Calculations on ordered SrTe0.25Se0.75 (P2/c, no. 13) (T = 300 K) with r2SCAN+rVV10 yield a κL along a in a single 100 nm grain of 4.2 W/mK, a single-grain lattice thermal conductivity κl (b axis, 100 nm grain) of 3.8 W/mK and a lattice thermal conductivity along the c axis within a single 100 nm grain of 4.2 W/mK.
With DFT-r2SCAN, we obtain for CaAl12O19 (calcium hexaaluminate) (P63mc, no. 186) (T = 300 K) a κL along a in a single 100 nm grain of 3.5 W/mK, a single-grain lattice thermal conductivity κl (b axis, 100 nm grain) of 3.5 W/mK and a lattice thermal conductivity along the c axis within a single 100 nm grain of 2.2 W/mK.
Calculations on AgGaGeSe4 (I-4, no. 82) (T = 300 K) with r2SCAN+rVV10 yield a κL along a in a single 100 nm grain of 1.2 W/mK, a single-grain lattice thermal conductivity κl (b axis, 100 nm grain) of 1.2 W/mK and a lattice thermal conductivity along the c axis within a single 100 nm grain of 1.4 W/mK.
With DFT-r2SCAN, we obtain for Mg2O4Pd (Cmmm, no. 65) (T = 600 K) a κL along a in a single 100 nm grain of 5.3 W/mK, a single-grain lattice thermal conductivity κl (b axis, 100 nm grain) of 4.1 W/mK and a lattice thermal conductivity along the c axis within a single 100 nm grain of 17 W/mK.
Calculations on Hg2SnSiAs4 (I-4) (at 300 K) with r2SCAN+rVV10 yield a κL along a in a single 100 nm grain of 0.69 W/mK, a single-grain lattice thermal conductivity κl (b axis, 100 nm grain) of 0.69 W/mK and a lattice thermal conductivity along the c axis within a single 100 nm grain of 0.58 W/mK.
Calculations on MgMnO5P (Cc, no. 9) (T = 600 K) with r2SCAN+U yield a κL along a in a single 100 nm grain of 2.1 W/mK, a single-grain lattice thermal conductivity κl (b axis, 100 nm grain) of 2.3 W/mK and a lattice thermal conductivity along the c axis within a single 100 nm grain of 2.4 W/mK.
Calculations on PbB4O7 (lead tetraborate) (Pmn21, no. 31) (T = 300 K) with DFT-r2SCAN yield a κL along a in a single 100 nm grain of 4.9 W/mK, a single-grain lattice thermal conductivity κl (b axis, 100 nm grain) of 7.9 W/mK and a lattice thermal conductivity along the c axis within a single 100 nm grain of 7.2 W/mK.
With DFT-r2SCAN, we obtain for CuScS2 (C2/m) (at 300 K) a κL along a in a single 100 nm grain of 1.8 W/mK, a single-grain lattice thermal conductivity κl (b axis, 100 nm grain) of 2.8 W/mK and a lattice thermal conductivity along the c axis within a single 100 nm grain of 1.7 W/mK.
With DFT-r2SCAN, we obtain for AgF6MgZn (C2/c, no. 15) (T = 300 K) a κL along a in a single 100 nm grain of 3.3 W/mK, a single-grain lattice thermal conductivity κl (b axis, 100 nm grain) of 2.5 W/mK and a lattice thermal conductivity along the c axis within a single 100 nm grain of 2.1 W/mK.
With DFT-r2SCAN, we obtain for AgCuIn2S4 (I-42m, no. 121) (T = 300 K) a κL along a in a single 100 nm grain of 1.9 W/mK, a single-grain lattice thermal conductivity κl (b axis, 100 nm grain) of 1.9 W/mK and a lattice thermal conductivity along the c axis within a single 100 nm grain of 1.2 W/mK.
Calculations on Mn6O11Sr (Cmc21, no. 36) (T = 600 K) with r2SCAN+U yield a κL along a in a single 100 nm grain of 2.7 W/mK, a single-grain lattice thermal conductivity κl (b axis, 100 nm grain) of 1.8 W/mK and a lattice thermal conductivity along the c axis within a single 100 nm grain of 1.8 W/mK.
Calculations on HfO4Sn (I41md, no. 109) (T = 300 K) with DFT-r2SCAN yield a κL along a in a single 100 nm grain of 10 W/mK, a single-grain lattice thermal conductivity κl (b axis, 100 nm grain) of 10 W/mK and a lattice thermal conductivity along the c axis within a single 100 nm grain of 14 W/mK.
With r2SCAN+U, we obtain for BaLa4Cu4FeO13 (P4/m) (at 300 K) (remark: metallic, and in good metals electrons carry most of the heat; the lattice part leaves out scattering by electrons, so may be too high) a κL along a in a single 100 nm grain of 1.6 W/mK, a single-grain lattice thermal conductivity κl (b axis, 100 nm grain) of 1.6 W/mK and a lattice thermal conductivity along the c axis within a single 100 nm grain of 3.4 W/mK.
With DFT-r2SCAN, we obtain for Mg5ZnN4 (Pmmn) (at 300 K) a κL along a in a single 100 nm grain of 4.6 W/mK, a single-grain lattice thermal conductivity κl (b axis, 100 nm grain) of 4.6 W/mK and a lattice thermal conductivity along the c axis within a single 100 nm grain of 4.2 W/mK.
Calculations on Cu2Mg2P4Sr3 (P-3m1, no. 164) (T = 300 K) with DFT-r2SCAN yield a κL along a in a single 100 nm grain of 3.6 W/mK, a single-grain lattice thermal conductivity κl (b axis, 100 nm grain) of 3.6 W/mK and a lattice thermal conductivity along the c axis within a single 100 nm grain of 2.1 W/mK.
Calculations on K3P2Sc (Ibam, no. 72) (T = 600 K) with r2SCAN+rVV10 yield a κL along a in a single 100 nm grain of 0.56 W/mK, a single-grain lattice thermal conductivity κl (b axis, 100 nm grain) of 0.61 W/mK and a lattice thermal conductivity along the c axis within a single 100 nm grain of 0.96 W/mK.
With DFT-r2SCAN, we obtain for Ca4P8Sr (C2/m, no. 12) (T = 300 K) a κL along a in a single 100 nm grain of 3.0 W/mK, a single-grain lattice thermal conductivity κl (b axis, 100 nm grain) of 2.4 W/mK and a lattice thermal conductivity along the c axis within a single 100 nm grain of 3.5 W/mK.
With r2SCAN+U+rVV10, we obtain for Mn3O8Pt (R-3m, no. 166) (T = 600 K) a κL along a in a single 100 nm grain of 22 W/mK, a single-grain lattice thermal conductivity κl (b axis, 100 nm grain) of 22 W/mK and a lattice thermal conductivity along the c axis within a single 100 nm grain of 1.5 W/mK.
With DFT-r2SCAN, we obtain for Li2TeO4 (lithium tellurate) (P4122, no. 91) (T = 300 K) a κL along a in a single 100 nm grain of 2.8 W/mK, a single-grain lattice thermal conductivity κl (b axis, 100 nm grain) of 2.8 W/mK and a lattice thermal conductivity along the c axis within a single 100 nm grain of 2.9 W/mK.
With DFT-r2SCAN, we obtain for BaO8P2Rh (C2/m, no. 12) (T = 300 K) a κL along a in a single 100 nm grain of 2.0 W/mK, a single-grain lattice thermal conductivity κl (b axis, 100 nm grain) of 3.2 W/mK and a lattice thermal conductivity along the c axis within a single 100 nm grain of 1.2 W/mK.
With DFT-r2SCAN, we obtain for Cu2InAlSe3S (P1) (at 300 K) a κL along a in a single 100 nm grain of 2.1 W/mK, a single-grain lattice thermal conductivity κl (b axis, 100 nm grain) of 2.0 W/mK and a lattice thermal conductivity along the c axis within a single 100 nm grain of 2.0 W/mK.
With DFT-r2SCAN, we obtain for O6Si2Zr (C2/c, no. 15) (T = 300 K) a κL along a in a single 100 nm grain of 4.9 W/mK, a single-grain lattice thermal conductivity κl (b axis, 100 nm grain) of 4.9 W/mK and a lattice thermal conductivity along the c axis within a single 100 nm grain of 9.0 W/mK.
With DFT-r2SCAN, we obtain for SrLu2O4 (strontium lutetium oxide) (Pnma, no. 62) (T = 300 K) a κL along a in a single 100 nm grain of 2.7 W/mK, a single-grain lattice thermal conductivity κl (b axis, 100 nm grain) of 7.3 W/mK and a lattice thermal conductivity along the c axis within a single 100 nm grain of 2.5 W/mK.
With DFT-r2SCAN, we obtain for AlBa3N3 (P63/m, no. 176) (T = 300 K) a κL along a in a single 100 nm grain of 1.3 W/mK, a single-grain lattice thermal conductivity κl (b axis, 100 nm grain) of 1.3 W/mK and a lattice thermal conductivity along the c axis within a single 100 nm grain of 2.8 W/mK.